Calculated properties

| Compound | Space group | Case | experiment | Method | Remark | Result |
|---|---|---|---|---|---|---|
| Hg3MgTe5Zn | No. 160 | +2.4% uniaxial strain along [11-20] | - | HISS | - | cell volume per atom 33.4 Å3/atom |
| Cl3H2 | No. 43 | - | - | r2SCAN+D3(BJ) | - | cell volume per atom 18.4 Å3/atom |
| zinc telluride | No. 216 | +1.2% uniaxial strain along [110] | unstrained ZnTe (F-43m): band gap = 2.26 eV (298 K) | RS-DDH | - | calculated E_g (direct) 1.973 eV |
| Al3Ir2Rh | No. 65 | - | - | optB88-vdW | - | lowest optical-branch frequency at the BZ center (negative for an imaginary mode) 96.88 1/cm |
| Ga4N3P | P3m1 | - | - | r2SCAN meta-GGA | without LO-TO splitting | highest optical phonon frequency at Γ 668 1/cm |
| PtTa7 | No. 139 | -1% uniaxial strain along [100] | - | r2SCAN meta-GGA | - | DOS near E_F (about ±0.2 eV) 0.673 states/eV per atom; strain energy 1.235 meV per atom; uniaxial stress (tension positive) -2.177 GPa |
| Ag2GaO4Tl | No. 164 | - | - | MACE-MPA-0 (machine-learned potential) | - | lowest optical-branch frequency at the BZ center (negative for an imaginary mode) 28.23 1/cm |
| Fe2Hf3MnSb6 | No. 162 | - | - | HSE06 hybrid DFT | - | calculated band gap 0.00 eV |